Computed values

crystal, space group, system, experimental value, theory, remark, result
LiAgAu2Br8, P-1, -, -, r2SCAN meta-GGA, -, mh* (harmonic average over directions) 1.752 m0
KAgH2O2, Pm, -, -, DFT (PBE), doubtful, mh* (harmonic average over directions) 2.148 m0
HfZr2SiO8, P-42m, at 7.5 GPa, -, DFT (PBEsol), doubtful, mh* (harmonic average over directions) 2.671 m0
Cd3Hg3Be5ZnS12, P31m, "-4.5% biaxial strain in the (0001) plane, other dimensions held", -, r2SCAN meta-GGA, -, mh* (harmonic average over directions) 0.473 m0; strain energy Es 40.15 meV/atom; mean in-plane stress σ∥ (positive = tensile) -7.597 GPa
Ga2Al2SnO8, C2/m, +2% uniaxial strain along [001], -, mBJ, -, mh* (harmonic average over directions) 3.175 m0
HfGeO4, Cmmm, -, -, r2SCAN meta-GGA, -, mh* (harmonic average over directions) 1.713 m0
ScGaGeSiO7, P1, -, -, DFT (PBEsol), doubtful, mh* (harmonic average over directions) 2.934 m0
LiAlTi2O6, Pmm2, on the lattice of LiAlZr2O6, -, LAK, "doubtful: the cells may differ in a second way, such as a distortion that only some of them made, so their differences needn't come from the stated change", mh* (harmonic average over directions) 2.063 m0
ordered Cd0.5Zn0.5Te, R3m, "-3.6% biaxial strain in the (0001) plane, other dimensions held", -, revTPSS, -, mh* (harmonic average over directions) 0.207 m0
ordered NaTa0.5Nb0.5O3, Fm-3m, -, -, revTPSS, doubtful, mh* (harmonic average over directions) 1.593 m0
Al3P3N8, P-6, -, -, r2SCAN meta-GGA, doubtful, mh* (harmonic average over directions) 0.953 m0
ordered Ge0.2Si0.8C, Imm2, -, -, GFN1-xTB (tight binding), doubtful, mh* (harmonic average over directions) 0.703 m0
hexagonal BN, -, -2.25% biaxial strain in the (0001) plane, -, non-SCC DFTB+LJ (tight binding), doubtful, mh* (harmonic average over directions) 0.867 m0
B1 NaI, -, -0.5% biaxial strain in the (111) plane, -, AM05, -, mh* (harmonic average over directions) 0.797 m0; strain energy Es 0.277 meV/atom; mean in-plane stress σ∥ (positive = tensile) -0.126 GPa
Ba2HfPbO6, P4/mmm, -2.4% uniaxial strain along [001], -, DFT (PBE), doubtful, mh* (harmonic average over directions) 1.022 m0
InAl2P3, P3m1, at 8 GPa, -, DFT (PBEsol), -, mh* (harmonic average over directions) 0.319 m0
La2BiInO6, P-6m2, -, -, RPBE, -, mh* (harmonic average over directions) 1.198 m0
MoSeS, C2/m, -1% biaxial strain in the (100) plane, -, PBE+D3(BJ), -, mh* (harmonic average over directions) 0.902 m0; strain energy Es 3.143 meV/atom; mean in-plane stress σ∥ (positive = tensile) -2.572 GPa
chalcopyrite ZnGeP2, I-42d, +1.5% uniaxial strain along [001], "unstrained ZnGeP2 (I-42d): hole mass 0.5 m_e (260 to 430 K, transport)", DFT (PBEsol), -, mh* (harmonic average over directions) 0.187 m0; strain energy Es 1.254 meV/atom; σ_uniaxial (tensile > 0) 1.410 GPa
ordered Mg0.25Zn0.75O, Pm, "+1.5% biaxial strain in the (010) plane, other dimensions held", -, DFT (PBEsol), -, mh* (harmonic average over directions) 0.600 m0; strain energy Es 4.672 meV/atom; mean in-plane stress σ∥ (positive = tensile) 4.426 GPa
CdMnSe2, Cm, +0.75% uniaxial strain along [001], -, r2SCAN meta-GGA, doubtful, mh* (harmonic average over directions) 0.452 m0
Tl3AsSe2S, Cm, +0.75% biaxial strain in the (001) plane, -, DFT (PBEsol), -, mh* (harmonic average over directions) 0.287 m0; strain energy Es 0.238 meV/atom; mean in-plane stress σ∥ (positive = tensile) 0.201 GPa
cubic perovskite PbHfO3, -, at 2 GPa, -, DFT (PBEsol), doubtful, mh* (harmonic average over directions) 1.594 m0
ScLaO3, R3c, -, -, vdW-DF-C09, doubtful, mh* (harmonic average over directions) 0.812 m0
BAlN2, P3m1, -, -, DFT (PBE), -, mh* (harmonic average over directions) 0.912 m0
ordered Ga0.5Al0.5P0.25As0.75, P-4m2, "+1% biaxial strain in the (001) plane, other dimensions held", -, DFT (PBEsol), -, mh* (harmonic average over directions) 0.175 m0; strain energy Es 2.293 meV/atom; mean in-plane stress σ∥ (positive = tensile) 1.622 GPa
TaSbO5, Pmc21, -, -, DFT (PBE), doubtful, mh* (harmonic average over directions) 3.165 m0
ordered Sn0.25Ge0.75S, Cm, -, -, DFT (PBE), doubtful: the gap is so narrow that the bands may be inverted, mh* (harmonic average over directions) 0.243 m0
Ba2CaWO6, I4/m, "-4.5% biaxial strain in the (110) plane, other dimensions held", -, DFT (PBEsol), doubtful, mh* (harmonic average over directions) 2.593 m0
AgCu2Al3O6, C2/m, -0.5% biaxial strain in the (001) plane, -, DFT (PBEsol), -, mh* (harmonic average over directions) 1.397 m0; strain energy Es 0.415 meV/atom; mean in-plane stress σ∥ (positive = tensile) -1.105 GPa
Sn3S2Se4, -, "2D sheet, +0.8% biaxial strain in its plane", -, optB88-vdW, -, "mh* (harmonic average over directions) 0.451 m0; strain energy Es 1.290 meV/atom; average in-plane stress σ2D (+ tensile, − compressive) 0.595 N/m"
ordered Mg0.4Cd0.2Zn0.4O, R3m, -, -, PW91, -, mh* (harmonic average over directions) 1.032 m0